- MgMnWO6 (space group P4_2nm): r2SCAN+U hole mass (in the ab plane) 1.7 m_e, hole mass (along c) 2.2 m_e
- C15H11ClO (space group P-1): r2SCAN+rVV10 hole mass (at 4° from b) 3.8 m_e, hole mass (at 10° from the normal to the bc plane) 27 m_e
- C6H10S2 (space group P21/c): r2SCAN+rVV10 hole mass (at 2° from a) 0.91 m_e, hole mass (along b) 2.5 m_e, hole mass (at 2° from the normal to the ab plane) 8.5 m_e
- Tl6O2Se (space group P31m): r2SCAN+rVV10 hole mass (in the ab plane) 0.49 m_e, hole mass (along c) 0.34 m_e
- SrCuN (space group C2/c): r²SCAN hole mass (at 3° from the normal to the bc plane) 1.3 m_e, hole mass (at 3° from c) 3.3 m_e, hole mass (along b) 5.3 m_e
- ReP2O7 (space group P2_1): r²SCAN hole mass (at 20° from a) 5.9 m_e, hole mass (along b) 7.9 m_e, hole mass (at 20° from the normal to the ab plane) 20 m_e
- CsNa2Cu3P2 (space group R-3m): r²SCAN hole mass (in the ab plane) 0.35 m_e, hole mass (along c) 1.7 m_e
- Rb4Mg3H10 (space group Cmce): r²SCAN hole mass (along c) 1.3 m_e, hole mass (along a) 1.8 m_e, hole mass (along b) 25 m_e